{"compound": "monoclinic Na5HCl2F2", "space_group": "C2/m, monoclinic", "method": "vdW-DF2", "remark": "doubtful: it includes the strain energy of another functional's geometry", "energy of mixing from Na5HF4 and Na5HCl4 in the C2/m structure [meV/atom]": 54.04}